First-principles data

Calculations on a Ta atom (in Cl3Ta; bonded to 3 Cl, and to 3 O of the surface) of the adsorbed product of the step O-H* + O-TaCl4* → (O)2TaCl3* + HCl (earlier: TaCl5 binds at O-H and loses Cl as HCl) on amorphous Ta2O5 with 4.7 OH per nm² (coverage 0.79 per nm²) with PBEsol ΔSCF on r2SCAN+rVV10 geometries (remark: not checked against measurements; one small patch, and a learned potential made the glass; the surface is metastable, as it has a lower form; the product may have lower forms; less sure for a transition metal in a compound) yield a Ta 4f7/2 XPS peak shift in binding energy, referenced to Ta with 5 bonded Cl neighbours in TaCl5 vapour of -3.18 eV.